r2SCAN gives MgNiAu$_2$ [P4/mmm, no. 123] a formation energy from the elements of -0.31 eV atom⁻¹.
r2SCAN+U gives MnTeO2 [R-3m] a formation energy from the elements of -1.32 eV atom⁻¹.
r2SCAN+U gives MgNiCo$_3$O$_8$ [R$\bar{3}$m, no. 166] a formation energy from the elements of -1.27 eV atom⁻¹.
r2SCAN+rVV10 gives C$_{10}$H$_6$CoN$_6$NaO$_8$ [P$\bar{1}$, no. 2] a formation energy from the elements of -0.42 eV atom⁻¹.